WC gives Ru4Pd2Ni2Si5Ge3 in Cm (remark: doubtful: it includes the strain energy of another functional's geometry) an energy of mixing from Ru2PdNiGe4 and Ru2PdNiSi4 in the Pm structure of 12.33 meV/atom.